Computed values

When B₃NO₁₀Pb₃ (space group Pnma) is calculated with LAK, the enthalpy of formation is -1.77 eV atom⁻¹.
We ran r²SCAN on Sn2P2Se6 (space group P21/c) and found that its enthalpy of formation is -0.29 eV atom⁻¹.
When trirutile CoO₆Ta₂ is calculated with BLYP, the enthalpy of formation is -2.53 eV atom⁻¹.
When TiBr2 (space group P-3m1) is calculated with LDA, the enthalpy of formation is -1.13 eV atom⁻¹. In experiments on it, the formation enthalpy is -405.4 kJ/mol, or -1.401 eV/atom (298.15 K).